{"compound": "bare Co(0001)", "system": "reaction AlMe* → Al* + Me* (further dissociation; following AlMe3 → AlMe2* + Me* and then AlMe2* → AlMe* + Me*; the grafted Al is bonded to three Co of the surface), 0.84 nm² cell", "method": "RPBE//r2SCAN+rVV10", "remark": "not checked against measurements", "activation barrier [eV]": 1.66, "reverse barrier [eV]": 0.40}
{"compound": "Si(110), with one H on each top Si atom", "system": "etch step H2O2(g) → H2O (near the surface, with no covalent bond to it) + O (on the site's own Si and its neighbour Si), with the surface's Si-Si (the named bond) parted (the first reaction of H2O2 near the Si-Si chain bond of (*Si)(*SiH)2Si(OH)), 1.25 nm² cell", "method": "RPBE//r2SCAN+rVV10", "remark": "r2SCAN+rVV10 missed its lab check on barriers; a structure isn't fully relaxed; another bond may react more easily", "activation barrier (from the adsorbed state) [eV]": 0.84, "transition-state energy (relative to the separated reactants) [eV]": 0.80, "reverse barrier [eV]": 5.01}
{"compound": "otherwise H-covered Si(110)", "system": "reaction I* + H* → HI(g) (recombinative desorption) at two top atoms that face each other across a trough (Ge-I and Ge-H), 1.25 nm² cell", "method": "r2SCAN+rVV10", "remark": "this method missed its lab check on barriers; no saddle was found", "activation barrier [eV]": 2.66}
{"compound": "SiN:H (Si-rich, amorphous, H content 13 at.%, model Si52N56H16)", "system": "reaction Si-H + HBr → Si-Br + H2 of one molecule with one Si-H bond, at the bond with the lowest transition state found", "method": "rev-vdW-DF2 on r2SCAN+rVV10 geometries", "remark": "barely checked against measurements; the glass is a bond-switching model; probably about 0.2 eV too low, to judge by coupled cluster on molecules; the molecule may have easier ways to react", "activation barrier (from the molecule's lowest state beside the bond) [eV]": 0.17}
{"compound": "otherwise H-covered InN(0001)", "system": "reaction Ga(CH3)3(g) + NH2* → NH(Ga(CH3)2)* + CH4(g) (exchange with a surface group; the two bonds swap partners) at a surface In atom, H on three top atoms in four, a neighbouring In bears H, 1.30 nm² cell", "method": "RPBE//r2SCAN+rVV10", "remark": "not checked against measurements; other bonds change too; the surface rearranged as it relaxed", "activation barrier (from the start of the path) [eV]": 2.02, "transition-state energy (relative to the separated reactants) [eV]": 1.44, "reverse barrier (from the adsorbed products) [eV]": 1.46}
{"compound": "(01-12) InF3 surface", "system": "ligand transfer F* + SOCl2 → Cl* + SOFCl, which hands Cl to a top In atom (originally bonded to 6 F), 1.17 nm² cell", "method": "rev-vdW-DF2//r2SCAN+rVV10", "remark": "r2SCAN+rVV10 missed its lab check on barriers; the barrier may be largely the molecule's release from another site", "activation barrier (from the adsorbed state) [eV]": 0.37, "transition-state energy (relative to the separated reactants) [eV]": -0.12, "reverse barrier (from the adsorbed products) [eV]": 0.36, "overall barrier (largest rise from any state to a later one, desorption included) [eV]": 0.37}
{"compound": "hydroxylated α-Al2O3(0001), with 15.3 bridging OH per nm²", "system": "reaction O-ZrCl3* + H2O → O-ZrCl2(OH)* + HCl (co-reactant's ligand exchange; following O-H* + ZrCl4 → O-ZrCl3* + HCl; the grafted Zr is bonded to one O and two OH of the surface), 1.37 nm² cell", "method": "rev-vdW-DF2//r2SCAN+rVV10", "remark": "r2SCAN+rVV10 missed its lab check on barriers", "activation barrier (from the adsorbed state) [eV]": 0.73, "transition-state energy (relative to the separated reactants) [eV]": -0.01, "reverse barrier (from the adsorbed products) [eV]": 0.16, "overall barrier (largest rise from any state to a later one, desorption included) [eV]": 1.11}
{"compound": "hydroxylated α-cristobalite SiO2(101) (single silanols, 4.9 OH/nm²)", "system": "reaction O-GaEt2* + H2 → O-GaHEt* + C2H6 (co-reactant's ligand exchange; following O-H* + GaEt3 → O-GaEt2* + C2H6; the grafted Ga is bonded to one O and one OH of the surface), 1.63 nm² cell", "method": "rev-vdW-DF2//r2SCAN+rVV10", "remark": "r2SCAN+rVV10 missed its lab check on barriers", "activation barrier (from the adsorbed state) [eV]": 1.84, "transition-state energy (relative to the separated reactants) [eV]": 1.76, "reverse barrier (from the adsorbed products) [eV]": 2.33, "overall barrier (largest rise from any state to a later one, desorption included) [eV]": 1.84}
{"compound": "(0001) surface of β-Si3N4 covered with NH2 (6.0 nm⁻²) and NH (6.0 nm⁻²)", "system": "reaction N-H* + Cu(hfac)(vtms) → N-Cu(vtms)* + Hhfac (first ligand exchange; vtms = vinyltrimethylsilane), 1.50 nm² cell", "method": "rev-vdW-DF2//r2SCAN+rVV10", "remark": "r2SCAN+rVV10 missed its lab check on barriers; the saddle may be that of another motion", "activation barrier (from the adsorbed state) [eV]": 1.90, "transition-state energy (relative to the separated reactants) [eV]": 0.80, "reverse barrier (from the adsorbed products) [eV]": 0.10, "overall barrier (largest rise from any state to a later one, desorption included) [eV]": 2.33}
{"compound": "H/Ge(111) at a coverage of one H on every top-layer Ge atom", "system": "etch step (*Ge)SiHF2 → *GeH + SiF2(g) (SiF2 leaving), 1.25 nm² cell", "method": "RPBE//r2SCAN+rVV10", "remark": "r2SCAN+rVV10 missed its lab check on barriers", "activation barrier [eV]": 2.27}
{"compound": "pristine Ta(110) surface", "system": "reaction NH3 → NH2* + H* (dissociative adsorption), 1.23 nm² cell", "method": "RPBE//r2SCAN+rVV10", "remark": "r2SCAN+rVV10 missed its lab check on barriers", "activation barrier (from the adsorbed state) [eV]": 0.91, "transition-state energy (relative to the separated reactants) [eV]": 0.19, "reverse barrier [eV]": 1.90}
{"compound": "clean Si(001)-(2×1) surface", "system": "reaction C (second layer) + Si (top layer) → C (top layer) + Si (second layer) (direct exchange between the top two layers; the two bonded atoms swap places directly, with no adatom or vacancy to help), 2.36 nm² cell", "method": "r2SCAN+rVV10", "remark": "not checked against measurements; a bare dimer is flat rather than buckled in some state; a structure isn't fully relaxed; its electronic state is in doubt; the reference surface relaxed to a lower form", "activation barrier [eV]": 1.84}